DFT results

| Crystal | Symmetry | Case | Method | Remark | Result |
|---|---|---|---|---|---|
| B–O bond cleavage in the borosilicate glass cluster model [BF₃-OSiH₃]⁻ by OH⁻ in aqueous solution | - | microsolvated by 3 additional H2O, c(etchant) = 1 mol/L, direct path without an adduct | ωB97M-V/SMD//B3LYP-D4 | this method missed its lab check; continuum solvation is poor at so high a charge | gas-phase electronic contribution to ΔG‡ at 25 °C 407.9 kJ/mol; ΔΔG‡_solv (continuum model, 25 °C) -270.4 kJ/mol; ZPE contribution to ΔG‡ at 25 °C 1.9 kJ/mol; ΔH_therm contribution to ΔG‡(25 °C) 1.1 kJ/mol; entropic component of the activation free energy (−TΔS, 25 °C) 50.0 kJ/mol |
| monoclinic HfO2 | P21/c | Rh on Hf's site, charge +1, spin 1, about C1 symmetry, nucleus: Hf with 7 O at 2.02 to 2.30 Å, 3.45 Å from the atom with the most spin | DD-PBE0 on HSE06 geometries | hardly checked against measurements for such a metal; the isotropic part lacks core polarization | ¹⁷⁷Hf isotropic hyperfine parameter a_iso 4.26 MHz; dipolar ¹⁷⁷Hf hyperfine coupling constant T (A∥ = a_iso + 2T) 0.58 MHz |
| CoSi2 | Fm-3m | Ar trapped at a vacancy of Co, Ar next to 8 Si, including the vacancy's formation, Ar taken from Ar gas, removed Co referred to the pure element | r2SCAN | not checked against measurements | solution energy E_sol excluding zero-point energy 8.00 eV; ZPE-corrected solution energy 8.04 eV |
| a parallel bilayer of GaS sliding from AbbA BccB to AbbA CaaC stacking | - | at +4% biaxial strain, sites lettered from the bottom, anions in capitals | rev-vdW-DF2 | not checked against measurements | line energy of a shear domain wall in the Frenkel-Kontorova model 0.702 eV/nm; tensile-type domain boundary energy (Frenkel-Kontorova) 1.079 eV/nm; tensile domain wall width (Frenkel-Kontorova model) 5.77 nm |
| Ga-Zn-O in the amorphous phase (Ga:Zn at. ratio 2:1) | - | O atom (bonded to 2 Ga and 1 Zn at 1.80 to 2.01 Å), quenched structure 6, no defects | r2SCAN with semicore states | such values missed their lab check; a learned potential made the glass | C_Q(¹⁷O) 5.89 MHz |
| layered hexagonal (held flat) Al0.75Sc0.25N with Zr on 6.25% of the cation sites and compensating vacancies on 2.08% of the cation sites | - | clamped to the wurtzite phase's (0001) plane at +2% biaxial strain, one quasi-random Al32Sc12Zr3N48 cell | HSE06 on r2SCAN+rVV10 geometries | this method missed its lab check | computed band-gap energy (counting any defect levels) 2.69 eV |
| ZrSi2 | Cmcm | interstitial Zn | optB86b-vdW on r2SCAN geometries | not checked against measurements | heat of solution of Zn from bulk zinc 2.15 eV |
| In-Ga-O in the amorphous phase (In:Ga at. ratio 1:2) | - | Ga atom (neighbours O at 1.84, 1.88, 1.95 and 1.97 Å; H at 1.80 Å; nearest metal Ga at 2.76 Å; 1.8 Å from the defect) at interstitial H (charge -1; as H on metal; nearest metals Ga at 1.8 Å, In at 2.0 Å, In at 2.1 Å, Ga at 3.0 Å and Ga at 3.6 Å) | HSE06 on r2SCAN geometries | such values missed their lab check; a learned potential made the glass; usually not the lowest form at this charge | gallium-71 quadrupolar coupling C_Q -19.1 MHz; electric field gradient asymmetry parameter 0.38 |
| c-boron nitride | - | H interstitial adjacent to C substituting for B, charge 0, C3v symmetry, local vibrational mode: the highest of 2, mainly a stretch of C-H | RPBE at r2SCAN's lattice | rough, as the stretch pulls hard on its neighbours | harmonic vibrational wavenumber 2709 cm-1 |
| Si₂H₆* → SiH₃SiH₂* + H* on Br-precovered, Si-terminated TaSi₂(101̄2) (7.9 Br/nm²) | - | 1.53 nm² of surface per periodic cell | RPBE//rev-vdW-DF2 | the layer has a lower arrangement that the search missed; the saddle has no imaginary mode on a rigid slab; the surface itself rearranges; the layer rearranges into a higher form than its reference, and a lower one may exist; may include a further rebuilding of the surface; DFT didn't follow the whole path; it binds differently on the clean surface; the clean surface's value is doubtful | difference in gas-referenced transition-state energy between the covered and clean surfaces (covered − clean) 2.42 eV |
| 3C-silicon carbide | F4̄3m | P substituting for Si adjacent to B substituting for C, 3C polytype, charge +1, spin 1/2, about Cs symmetry, nucleus: C with 4 Si at 1.89 Å, 6.16 Å from the atom with the most spin, mean of 2 alike | HSE06 | probably depends on the cell's size | smallest-magnitude principal component of the carbon-13 HFC tensor 1.10 MHz; middle principal component of the carbon-13 HFC tensor (ordered by magnitude) 1.13 MHz; A(¹³C) principal value (largest in magnitude) 8.03 MHz; core spin-polarisation contribution to the ¹³C Fermi contact term -2.54 MHz |
| bare Ni(111) substrate | - | ordered monolayer of the amine C10H6F17N (R-NH2 → RNH2*, R = 1H,1H,2H,2H-perfluorodecyl) | r2SCAN+rVV10 on rev-vdW-DF2 geometries | this kind of calculation missed its lab check | coverage Γ of lowest E per molecule (tested at 2.4, 2.75 and 3.21) 2.40 molecules/nm² |
| threefold-coordinated Si with three N neighbours and one dangling bond, near the interface of SiO₂ on Si₃N₄ | - | 6.8 Å into the amorphous Si3N4 from interface 1, total charge 0, reaction: Si-H → bare Si + H on a nearby anion | HISS | one path at one site in one model; not checked against measurements | forward activation energy 2.83 eV; Ea,rev 0.79 eV; EFS − EIS 2.04 eV |
| Ta substituting for Al at the Σ3 (111)[1-10] symmetric tilt grain boundary in CsCl-type NiAl | - | 3.52 solute atoms per nm² | PBEsol + Landauer transport | the same calculation in r2SCAN missed its lab check on pure metals' clean boundaries; may not be converged | change in specific resistance relative to the clean grain boundary 0.819 fΩ m²; area-specific resistance 1.50 fΩ m²; average probability of electron reflection 61.9 %; Landauer–Büttiker conductance per unit area 0.4130 ×10¹⁵ S/m² |
| polar Pca2₁ Hf₀.₅Zr₀.₅O₂ with anion-site N at 3.12% and charge-compensating O vacancies at 1.56% of the O sites | - | (111) layer biaxially strained by -2%, one Hf₁₆Zr₁₆O₆₁N₂ quasirandom cell, no configurational averaging | r2SCAN+rVV10 | not checked against measurements | εr^S (static, mean) 22.0; static dielectric constant perpendicular to the film plane at constant strain 23.1; average high-frequency dielectric constant ε∞ 4.98; static relative permittivity εr along the long axis a at constant strain 19.2; static dielectric tensor component ε22 at constant strain 22.7; ε33^S (static, polar axis c) 23.9 |
| amorphous SiO2 of low density | - | reaction Si-O + NH3 → Si-NH2 + H-O of one molecule with one Si-O bond, at one 1.63 Å bond picked for a low transition state, with the attacked Si bonded to 4 O, and the leaving O to 2 Si at an angle of 125° to the bond, with the molecule beside it, before it reacts | r2SCAN+rVV10 | the glass is a bond-switching model | distance between the attacked Si and the leaving O 1.68 angstrom; distance between the attacked Si and the N of the molecule 2.00 angstrom; distance between the N of the molecule and the transferred H 1.02 angstrom; d(O_leaving–H_transferred) 2.59 angstrom |
| CuCl(110) | - | ligand transfer Cl* + Si(CH3)3(NMe2) → NMe2* + SiCl(CH3)3, which hands NMe2 to a top Cu atom (originally bonded to 3 Cl), 1.60 nm² cell | HSE06-D3(BJ)//r2SCAN+rVV10 | not checked against measurements; the whole slab distorted, so it may not be the real surface | initial-state adsorption energy E_ads (negative values indicate binding) -0.92 eV; E(adsorbed products) − E(separated reactants) 1.32 eV; energy of the separated products relative to the separated reactants, in the most stable surface configuration found 0.43 eV |
| clean (101̄0)-oriented GaN surface | - | Cl atom (in Cl2HSi; bonded to Si) of reacted SiHCl3 (split into Cl2HSi (on Ga and N) and Cl (on Ga)), adsorption density 1.01 nm⁻² | HSE06 ΔSCF on r2SCAN+rVV10 geometries | not checked against measurements; other products may be lower | Cl 2p3/2 XPS chemical shift referenced to the Cl atom bonded to Si in the free SiHCl₃ molecule -1.76 eV |
| O-vacancy defect in a-In-Ga-Zn-O of metal composition In:Ga:Zn = 1:2:1 (atomic) | - | - | HSE06 | a learned potential made the glass; not checked against measurements; the RPA puts such levels lower in energy | spread (1σ) of the +2/0 defect transition level over sites 0.41 eV; standard deviation of the (+2/0) charge transition level over sites, after any downhill hop in each charge state 0.30 eV |
| Si₂₂C₂₂O₃₃H₆₆ model of organosilicate glass (SiCOH) with a methyl-to-silicon ratio of 1 | - | reaction Si-O + H2S → Si-SH + H-O of one molecule with one Si-O bond, single typical site: bond length 1.61 Å, Si under attack with 3 O and 1 C neighbors, departing O with 2 Si neighbors and a bond angle of 149° | r2SCAN+rVV10 | the glass is a bond-switching model | zero-point energy correction to the pre-reaction complex energy (relative to the free gas and the empty glass) 0.04 eV; change in zero-point energy on reaction (from the free molecule and the empty glass) 0.12 eV |
| amorphous In-Ga-Zn oxide (In:Ga:Zn = 1:4:1) | - | Ga atom (bonded to 4 O; 2.68 Å from the defect) at an O vacancy (charge +2; the missing O was bonded to 2 In and 1 Ga; nearest metals In at 2.3 Å, Ga at 2.7 Å, In at 2.8 Å, Ga at 3.1 Å and Ga at 3.3 Å) | LAK on r2SCAN geometries | such values missed their lab check; a learned potential made the glass | gallium-71 quadrupolar coupling C_Q 28.0 MHz |
| a free-standing (101) film of 8 cation layers cut from non-polar orthorhombic (Pbcn) Hf0.5Zr0.5O2 | - | indexed on a 4.9 × 5.7 × 5.2 Å cell, Hf and Zr in alternate planes, with 3 H2O taken up on each face per 41 Å² cell | r2SCAN on r2SCAN+rVV10 geometries | not checked against measurements | E_form from bulk monoclinic P21/c and free molecular H₂O at 0 K 71.5 meV per cation; polymorph energy of the bulk from which the slab was cut, measured from the monoclinic (P21/c) bulk 107.4 meV per cation |
| first intermediate in the aqueous cleavage of the Ge-O bond of GeF3-OSi(OH)3 (a cluster model of a silicate of Ge) by H2O2 (keeping its O-O bond) | - | 3 further explicit waters, etchant at 1 mol/L, associative path; at this point: adduct | ωB97M-V/SMD//B3LYP-D4 | - | Wiberg bond index of the Ge–O bond to the leaving group 0.73; IAO partial charge of the central Ge 1.91 e; intrinsic atomic orbital (IAO) charge of the departing oxygen -0.98 e |
| single Mg atom adsorbed on Rh(111) | - | unreacted adsorbed state | RPBE | the same calculation in r2SCAN+rVV10 missed its lab check | single-atom adsorption strength relative to the gas-phase atom (higher = more strongly bound) 2.08 eV |
| In-Ga-Zn oxide (amorphous, 1:3:2 metal atomic ratio) | - | O atom (neighbours Ga at 1.85 Å (which has 4 O), Ga at 1.90 Å (4 O), Zn at 1.92 Å (4 O); 2.28 Å from the defect) at an O vacancy (charge 0; the missing O was bonded to 1 In, 1 Ga and 2 Zn; nearest metals In at 1.5 Å, Zn at 1.8 Å, Ga at 2.0 Å, Zn at 2.5 Å and Ga at 3.6 Å) | LAK on r2SCAN geometries | such values missed their lab check; a learned potential made the glass | C_Q(¹⁷O) 4.88 MHz; electric field gradient asymmetry parameter 0.58 |
| hydroxyl-covered (0001) face of alpha-Al₂O₃ with 15.3 bridged OH groups/nm² | - | band of the O-H stretch of OH bonded to Hf (one mode per cell) at the reacting site after the step O-H* + O-Hf(OH)3* → (O)2Hf(OH)2* + H2O (earlier: HfCl4 binds at O-H and loses Cl as HCl, then H2O replaces the grafted group's Cl with OH, releasing HCl (three times)), cell covering 1.4 square nanometres | r2SCAN+rVV10 | such values missed their lab check in r2SCAN+rVV10; the product may have lower forms | ω_harm 3855 cm-1; anharmonic wavenumber estimated from a Morse potential 3669 cm-1; ν̃_harm with H replaced by ²H 2807 cm-1 |
| clean In₀.₅Ga₀.₅As(110) surface after uptake of 5.5 Cl atoms/nm² | - | removal of one surface atom as AsCl3(g), simulation cell with a 1.46 nm² cross-section parallel to the surface | rev-vdW-DF2//r2SCAN+rVV10 | not checked against measurements; a rebuilt layer, which a real surface needn't reach; an upper bound; the alloy is an ordered stand-in | E_rem, lowest value among the sites found, any ligands sourced from the surface 3.19 eV |
| In-Ga-O in the amorphous phase (In:Ga at. ratio 1:1) | - | O atom (neighbours Ga at 1.77 Å (which has 4 O), Ga at 1.79 Å (4 O)), pristine structure from quench run 8, 1 eV line broadening, absolute energy scale set by the measured peak of ZnO | LAK with a full core hole on r2SCAN geometries | not checked against measurements; a learned potential made the glass | peak absorption cross section at the oxygen K edge (1st peak out of 2) 0.86 Mb; σ_peak (O K-edge, 2nd of 2 peaks) 0.67 Mb |
| acac ligand loss from Zn(acac)* to give Zn* + acac* on Pt(111) | - | acac: acetylacetonate | rev-vdW-DF2 | this method missed its lab check | forward activation barrier from the adsorbed reactant 1.03 eV |
| interstitial O near the interface of monoclinic HfO2(001) on amorphous SiO2 | - | 5.5 Å into the amorphous SiO2 from interface 1, bonded to 1 O at charge +2, bonded to 2 Si at charge -2 | HSE06 | one site in one model; its depth differs with its charge | net spin magnetic moment in charge state -1 1 μB; O–Si bond length, the shortest bond of the O atom, in charge state -1 1.596 angstrom; IAO charge of the O atom, charge state -1 -0.81 e; peak single-atom spin from Hirshfeld population analysis, on O, in the -1 charge state 0.70 μB |
| amorphous In-Zn oxide (In:Zn = 1:1) | - | mean spectrum of 56 random O atoms, defect-free, 1 eV broadening, energy scale calibrated to ZnO's measured peak | r2SCAN with a full core hole | not checked against measurements; a learned potential made the glass | peak absorption cross section at the oxygen K edge (1st peak out of 2) 0.91 Mb; σ_peak (O K-edge, 2nd of 2 peaks) 0.76 Mb |
| MgO (magnesium oxide) | - | Re substituting for Mg, q = +2, 3 unpaired spins | PBEsol | - | Re–O distance to the 6 nearest O neighbors 2.05 angstrom; Re–O stretching force constant for the 6 nearest O neighbors 10.0 eV/Å² |